Simulation summary

At the PET-OMat-S (machine-learned potential) level, TiIrZnAl [F$\bar{4}$3m] shows a Voigt–Reuss–Hill shear modulus of 47.65 GPa, a VRH Young's modulus of 130.5 GPa, an elastic stiffness coefficient c$_{11}$ of 183.3 GPa, an elastic stiffness coefficient c$_{12}$ of 157.5 GPa, an elastic stiffness coefficient c$_{44}$ of 105.0 GPa and a ν$_{VRH}$ of 0.369.

At the PBEsol level, PtS$_2$ [Fd$\bar{3}$m] shows a Voigt–Reuss–Hill shear modulus of 26.67 GPa, a VRH Young's modulus of 68.77 GPa, an elastic stiffness coefficient c$_{11}$ of 76.24 GPa, an elastic stiffness coefficient c$_{12}$ of 43.45 GPa and an elastic stiffness coefficient c$_{44}$ of 36.95 GPa.

At the PBEsol level, Li$_2$ZnSc$_2$Se$_4$S [Cm] shows a Voigt–Reuss–Hill shear modulus of 9.94 GPa, a VRH Young's modulus of 27.43 GPa, a highest Γ-point phonon frequency of the simulation cell of 382.3 1/cm, a ν$_{VRH}$ of 0.381, an aggregate compressional wave velocity V$_P$ of 3.815 km s⁻¹ and a polycrystalline shear wave velocity of 1.676 km s⁻¹.

At the PBEsol level, ScCu$_2$AlO$_4$ [P$\bar{3}$m1] shows a Voigt–Reuss–Hill shear modulus of 57.47 GPa, a VRH Young's modulus of 154.0 GPa, an elastic stiffness coefficient c$_{11}$ of 231.3 GPa, an elastic stiffness coefficient c$_{12}$ of 79.16 GPa and an elastic stiffness coefficient c$_{13}$ of 108.5 GPa.

At the MACE-MPA-0 (machine-learned potential) level, Sr$_2$TiRuO$_6$ [Fm$\bar{3}$m] shows a Voigt–Reuss–Hill shear modulus of 68.68 GPa, a VRH Young's modulus of 180.4 GPa, a highest Γ-point phonon frequency of the simulation cell of 714.1 1/cm, a ν$_{VRH}$ of 0.313, an aggregate compressional wave velocity V$_P$ of 6.725 km s⁻¹ and a polycrystalline shear wave velocity of 3.507 km s⁻¹.

At the PBEsol level, Ag$_2$AuGaF$_6$ [C2/m] shows a Voigt–Reuss–Hill shear modulus of 18.64 GPa, a VRH Young's modulus of 50.33 GPa, a ν$_{VRH}$ of 0.350, an aggregate compressional wave velocity V$_P$ of 3.370 km s⁻¹, a polycrystalline shear wave velocity of 1.620 km s⁻¹ and a Debye temperature Θ$_D$ from the average sound velocity of 225.3 K.

At the PET-OMAD-S (machine-learned potential) level, half-Heusler MgPtSn shows a Voigt–Reuss–Hill shear modulus of 29.50 GPa, a VRH Young's modulus of 80.16 GPa, an elastic stiffness coefficient c$_{11}$ of 131.7 GPa, an elastic stiffness coefficient c$_{12}$ of 75.96 GPa, an elastic stiffness coefficient c$_{44}$ of 30.63 GPa and a ν$_{VRH}$ of 0.359.

At the PET-OMAD-S (machine-learned potential) level, ordered Mg$_{0.6}$Zn$_{0.4}$Se$_{0.2}$Te$_{0.8}$ [R3m] shows a Voigt–Reuss–Hill shear modulus of 14.78 GPa, a VRH Young's modulus of 39.53 GPa, an elastic stiffness coefficient c$_{11}$ of 61.85 GPa, an elastic stiffness coefficient c$_{12}$ of 29.30 GPa, an elastic stiffness coefficient c$_{13}$ of 26.95 GPa and an elastic stiffness coefficient c$_{33}$ of 74.59 GPa.

According to PET-OMat-S (machine-learned potential), Hf$_2$ZrTi$_3$N$_6$ [C2/m] has a Voigt–Reuss–Hill shear modulus of 143.8 GPa, a VRH Young's modulus of 362.0 GPa, a highest Γ-point phonon frequency of the simulation cell of 550.1 1/cm, a mixing energy relative to HfTiN$_2$ and ZrTiN$_2$ in the R$\bar{3}$m structure of -0.123 meV atom⁻¹, a ν$_{VRH}$ of 0.259 and an aggregate compressional wave velocity V$_P$ of 7.135 km s⁻¹.

According to MACE-MPA-0 (machine-learned potential), Ti2TaCu3 [Pmmm] has a Voigt–Reuss–Hill shear modulus of 43.24 GPa, a VRH Young's modulus of 116.8 GPa, a ν$_{VRH}$ of 0.351, an aggregate compressional wave velocity V$_P$ of 4.609 km s⁻¹, a polycrystalline shear wave velocity of 2.210 km s⁻¹ and a Debye temperature Θ$_D$ from the average sound velocity of 302.6 K.

At the EAM (force field) level, TaWMo$_4$ [Cmmm] shows a Voigt–Reuss–Hill shear modulus of 117.1 GPa, a VRH Young's modulus of 306.6 GPa, a ν$_{VRH}$ of 0.309, an aggregate compressional wave velocity V$_P$ of 5.731 km s⁻¹, a polycrystalline shear wave velocity of 3.010 km s⁻¹ and a Debye temperature Θ$_D$ from the average sound velocity of 397.5 K.

At the PET-MAD-S 1.6 (machine-learned potential) level, BeZnTeSe [Cc] shows a Voigt–Reuss–Hill shear modulus of 36.05 GPa, a VRH Young's modulus of 89.54 GPa, a highest Γ-point phonon frequency of the simulation cell of 485.5 1/cm, a mixing energy relative to BeZnTe$_2$ and BeZnSe$_2$ in the I$\bar{4}$2d structure of 20.44 meV atom⁻¹, a ν$_{VRH}$ of 0.242 and an aggregate compressional wave velocity V$_P$ of 4.516 km s⁻¹.

According to PET-OMat-S (machine-learned potential), LaIrGe [P4/nmm] has a Voigt–Reuss–Hill shear modulus of 42.58 GPa, a VRH Young's modulus of 104.8 GPa, an elastic stiffness coefficient c$_{11}$ of 174.6 GPa, an elastic stiffness coefficient c$_{12}$ of 61.03 GPa, an elastic stiffness coefficient c$_{13}$ of 30.23 GPa and an elastic stiffness coefficient c$_{33}$ of 67.78 GPa.

According to PET-OMat-S (machine-learned potential), Fe6Co2NiPd3 [C2/m] has a Voigt–Reuss–Hill shear modulus of 68.62 GPa, a VRH Young's modulus of 180.0 GPa, a highest Γ-point phonon frequency of the simulation cell of 284.5 1/cm, a mixing energy relative to Fe$_2$NiPd and Fe$_2$CoPd in the Cmmm structure of 0.907 meV atom⁻¹, a ν$_{VRH}$ of 0.311 and an aggregate compressional wave velocity V$_P$ of 5.248 km s⁻¹.

At the EAM (force field) level, Pt$_3$Au$_2$ [P$\bar{3}$m1] shows a Voigt–Reuss–Hill shear modulus of 34.59 GPa, a VRH Young's modulus of 98.25 GPa, an elastic stiffness coefficient c$_{11}$ of 299.1 GPa, an elastic stiffness coefficient c$_{12}$ of 207.2 GPa, an elastic stiffness coefficient c$_{13}$ of 171.9 GPa and an elastic stiffness coefficient c$_{33}$ of 211.1 GPa.

According to PET-OMat-S (machine-learned potential), PbGeSi$_6$ [Amm2] has a Voigt–Reuss–Hill shear modulus of 41.20 GPa, a VRH Young's modulus of 103.0 GPa, a ν$_{VRH}$ of 0.250, an aggregate compressional wave velocity V$_P$ of 5.525 km s⁻¹, a polycrystalline shear wave velocity of 3.190 km s⁻¹ and a Debye temperature Θ$_D$ from the average sound velocity of 370.8 K.

At the PBEsol level, CsBiF4 [P4/mmm] shows a Voigt–Reuss–Hill shear modulus of 25.51 GPa, a VRH Young's modulus of 66.84 GPa, an elastic stiffness coefficient c$_{11}$ of 109.2 GPa, an elastic stiffness coefficient c$_{12}$ of 39.26 GPa and an elastic stiffness coefficient c$_{13}$ of 32.92 GPa.

According to PET-OMAD-S (machine-learned potential), Y2AuIn [P4/mmm] has a Voigt–Reuss–Hill shear modulus of 28.54 GPa, a VRH Young's modulus of 75.43 GPa, an elastic stiffness coefficient c$_{11}$ of 95.56 GPa, an elastic stiffness coefficient c$_{12}$ of 59.19 GPa, an elastic stiffness coefficient c$_{13}$ of 59.32 GPa and an elastic stiffness coefficient c$_{33}$ of 87.96 GPa.

At the LDA level, Cu$_2$CdSnSe$_3$Te [Cm] shows a Voigt–Reuss–Hill shear modulus of 22.78 GPa, a VRH Young's modulus of 61.03 GPa, a ν$_{VRH}$ of 0.340, an aggregate compressional wave velocity V$_P$ of 3.936 km s⁻¹, a polycrystalline shear wave velocity of 1.940 km s⁻¹ and a Debye temperature Θ$_D$ from the average sound velocity of 222.4 K.

According to MACE-MPA-0 (machine-learned potential), AgCuIn$_2$Se$_2$S$_2$ [P1] has a Voigt–Reuss–Hill shear modulus of 15.41 GPa, a VRH Young's modulus of 41.96 GPa, a highest Γ-point phonon frequency of the simulation cell of 284.1 1/cm, a mixing energy relative to AgCuIn$_2$Se$_4$ and AgCuIn$_2$S$_4$ in the I$\bar{4}$ structure of 2.736 meV atom⁻¹, a ν$_{VRH}$ of 0.361 and an aggregate compressional wave velocity V$_P$ of 3.725 km s⁻¹.

At the MACE-MPA-0 (machine-learned potential) level, ordered CdGe$_{0.5}$Si$_{0.5}$As$_2$ [I$\bar{4}$2m] shows a Voigt–Reuss–Hill shear modulus of 14.74 GPa, a VRH Young's modulus of 40.36 GPa, an elastic stiffness coefficient c$_{11}$ of 56.65 GPa, an elastic stiffness coefficient c$_{12}$ of 39.58 GPa, an elastic stiffness coefficient c$_{13}$ of 52.40 GPa and an elastic stiffness coefficient c$_{33}$ of 93.36 GPa.

At the PET-MAD-S 1.6 (machine-learned potential) level, CaMgSe$_2$ [R3m] shows a Voigt–Reuss–Hill shear modulus of 34.35 GPa, a VRH Young's modulus of 85.14 GPa, a relative energy E$_{rel}$ (reference: R$\bar{3}$m structure) of 77.87 meV atom⁻¹, a ν$_{VRH}$ of 0.239, an aggregate compressional wave velocity V$_P$ of 5.041 km s⁻¹ and a polycrystalline shear wave velocity of 2.951 km s⁻¹.

At the MACE-MPA-0 (machine-learned potential) level, ordered Pd$_4$Sn$_{0.5}$Ge$_{0.5}$ [C2/m] shows a Voigt–Reuss–Hill shear modulus of 40.44 GPa, a VRH Young's modulus of 110.3 GPa, a highest Γ-point phonon frequency of the simulation cell of 231.9 1/cm, a mixing energy relative to Pd$_4$Sn and Pd$_4$Ge in the Cmmm structure of 20.67 meV atom⁻¹, a ν$_{VRH}$ of 0.364 and an aggregate compressional wave velocity V$_P$ of 4.324 km s⁻¹.

At the PET-OMAD-S (machine-learned potential) level, AuCu$_2$In [P4/mmm] shows a Voigt–Reuss–Hill shear modulus of 27.48 GPa, a VRH Young's modulus of 76.55 GPa, an elastic stiffness coefficient c$_{11}$ of 155.9 GPa, an elastic stiffness coefficient c$_{12}$ of 95.75 GPa, an elastic stiffness coefficient c$_{13}$ of 111.5 GPa and an elastic stiffness coefficient c$_{33}$ of 125.3 GPa.

According to PBEsol, Na3BiS4 [I-42m] has a Voigt–Reuss–Hill shear modulus of 4.65 GPa, a VRH Young's modulus of 13.02 GPa, an elastic stiffness coefficient c$_{11}$ of 28.34 GPa, an elastic stiffness coefficient c$_{12}$ of 20.33 GPa and an elastic stiffness coefficient c$_{13}$ of 20.53 GPa.

According to PET-OMat-S (machine-learned potential), Fe$_5$Ga [C2/m] has a Voigt–Reuss–Hill shear modulus of 76.67 GPa, a VRH Young's modulus of 194.0 GPa, a ν$_{VRH}$ of 0.265, an aggregate compressional wave velocity V$_P$ of 5.419 km s⁻¹, a polycrystalline shear wave velocity of 3.063 km s⁻¹ and a Debye temperature Θ$_D$ from the average sound velocity of 445.3 K.

According to SevenNet-0 (machine-learned potential), TiTa3C2 [P3m1] (remark: doubtful: the cell is unstable against strain in DFT) has a Voigt–Reuss–Hill shear modulus of 74.52 GPa, a VRH Young's modulus of 200.5 GPa, an elastic stiffness coefficient c$_{11}$ of 342.3 GPa, an elastic stiffness coefficient c$_{12}$ of 140.9 GPa, an elastic stiffness coefficient c$_{13}$ of 157.9 GPa and an elastic stiffness coefficient c$_{33}$ of 346.0 GPa.

According to PBEsol, TlGa$_4$AlSb$_6$ [P3m1] has a Voigt–Reuss–Hill shear modulus of 25.17 GPa, a VRH Young's modulus of 64.38 GPa, an elastic stiffness coefficient c$_{11}$ of 84.85 GPa, an elastic stiffness coefficient c$_{12}$ of 32.16 GPa, an elastic stiffness coefficient c$_{13}$ of 27.54 GPa and an elastic stiffness coefficient c$_{33}$ of 92.31 GPa.

According to MACE-MPA-0 (machine-learned potential), Zr4LiCu [Cmmm] has a Voigt–Reuss–Hill shear modulus of 34.47 GPa, a VRH Young's modulus of 90.16 GPa, a ν$_{VRH}$ of 0.308, an aggregate compressional wave velocity V$_P$ of 4.526 km s⁻¹, a polycrystalline shear wave velocity of 2.385 km s⁻¹ and a Debye temperature Θ$_D$ from the average sound velocity of 293.0 K.

At the PET-OMAD-S (machine-learned potential) level, ordered GeS$_{0.2}$Se$_{0.4}$Te$_{0.4}$ [R3m] shows a Voigt–Reuss–Hill shear modulus of 25.32 GPa, a VRH Young's modulus of 63.48 GPa, an elastic stiffness coefficient c$_{11}$ of 94.32 GPa, an elastic stiffness coefficient c$_{12}$ of 26.66 GPa, an elastic stiffness coefficient c$_{13}$ of 28.82 GPa and an elastic stiffness coefficient c$_{33}$ of 48.22 GPa.

According to PET-OMat-S+D3(BJ) (machine-learned potential), InAl$_7$As$_5$Bi$_3$ [R3m] has a Voigt–Reuss–Hill shear modulus of 27.97 GPa, a VRH Young's modulus of 72.02 GPa, an elastic stiffness coefficient c$_{11}$ of 97.75 GPa, an elastic stiffness coefficient c$_{12}$ of 36.71 GPa, an elastic stiffness coefficient c$_{13}$ of 33.13 GPa and an elastic stiffness coefficient c$_{33}$ of 107.1 GPa.

According to HSE06, Ba$_3$CoN$_2$O [P4/mmm] has a Voigt–Reuss–Hill shear modulus of 30.87 GPa, a VRH Young's modulus of 76.60 GPa, an elastic stiffness coefficient c$_{11}$ of 99.18 GPa, an elastic stiffness coefficient c$_{12}$ of 37.54 GPa, an elastic stiffness coefficient c$_{13}$ of 22.65 GPa and an elastic stiffness coefficient c$_{33}$ of 83.45 GPa.